DFT results

[r2SCAN] Mg14ZnSn [P-6m2]: Zn-site Vzz = -0.32 ×10²¹ V/m², asymmetry parameter of the electric field gradient at Zn = 0.00, size of the Zn NMR quadrupolar coupling CQ = 0.952 MHz, highest NQR transition frequency for Zn = 0.286 MHz, Sn-site Vzz = 3.89 ×10²¹ V/m², asymmetry parameter of the electric field gradient at Sn = 0.00
[r²SCAN+rVV10] Cr2 Pt1 Te6 [P-31m, no. 162]: heat of formation = -0.4 eV per atom